scandium nickel arsenide (Sc$_4$NiAs) [P2$_1$/m]; DFT-r2SCAN; net spin moment 0.20 Bohr magnetons per atom
Na-Ca-Al compound NaCaAl$_4$ [P6$_3$mc]; DFT-r2SCAN; net spin moment 0.00 Bohr magnetons per atom
manganese chloride (MnCl$_3$) [Fddd]; DFT-PBE; net spin moment 0.00 Bohr magnetons per atom
rubidium gold oxide (RbAuO$_2$) [C2/c]; r2SCANh; net spin moment 0.00 Bohr magnetons per atom
BaPbF6 [R-3m]; DFT-r2SCAN; net spin moment 0.00 Bohr magnetons per atom
InBaLiP₂ [Pmc2₁]; DFT-PBE; net spin moment 0.00 Bohr magnetons per atom
calcium cadmium chromium oxide (Ca$_3$CdCr$_8$O$_{16}$) [P$\bar{4}$m2]; r2SCAN+U; net spin moment 0.86 Bohr magnetons per atom
EuB2OF6 [P1]; r2SCAN+rVV10 (remark: the magnetic order is undecided); net spin moment 0.70 Bohr magnetons per atom
V4Sb2H [I4/mmm]; DFT-PBEsol; net spin moment 0.00 Bohr magnetons per atom
lithium copper sulfide (Li$_3$CuS$_2$) [R3m]; DFT-r2SCAN; net spin moment 0.00 Bohr magnetons per atom
lithium strontium beryllium arsenide (LiSr$_3$BeAs$_3$) [P2$_1$/m]; r2SCAN+rVV10; net spin moment 0.00 Bohr magnetons per atom
SrAg$_2$SiSe$_4$ [I$\bar{4}$2m]; DFT-HSE06; net spin moment 0.00 Bohr magnetons per atom
SrSn2Cl6 [Amm2]; r2SCAN+rVV10; net spin moment 0.00 Bohr magnetons per atom
AlGeSe [P63mc]; r2SCAN+rVV10; net spin moment 0.00 Bohr magnetons per atom
Rb2TaNF4 [P4mm]; r2SCAN+rVV10; net spin moment 0.00 Bohr magnetons per atom
Li-Fe-Pd compound LiFePd$_2$ [P4/mmm]; DFT-r2SCAN; net spin moment 0.00 Bohr magnetons per atom
U$_2$ScB$_3$N$_3$ [Cmcm]; DFT-r2SCAN; net spin moment 0.00 Bohr magnetons per atom
Mo$_7$Rb$_3$S$_{14}$Cl$_3$ [P1]; r2SCAN+rVV10; net spin moment 0.00 Bohr magnetons per atom
NaAgC$_2$N$_2$ [C2/c]; DFT-r2SCAN; net spin moment 0.00 Bohr magnetons per atom
GaHCl2 [C2/c]; r2SCAN+D4; net spin moment 0.00 Bohr magnetons per atom
Na-Cd-Bi compound NaCd$_2$Bi$_2$ [P$\bar{3}$m1]; DFT-r2SCAN; net spin moment 0.00 Bohr magnetons per atom
cobalt chromium sulfide (CoCr$_5$S$_8$) [P2/m]; DFT-r2SCAN; net spin moment 0.00 Bohr magnetons per atom
sodium palladium telluride (Na$_2$PdTe) [P6$_3$/mmc]; DFT-r2SCAN; net spin moment 0.00 Bohr magnetons per atom
ErRhAl [Pnma]; DFT-PBE (remark: 4f moments left out); net spin moment 0.00 Bohr magnetons per atom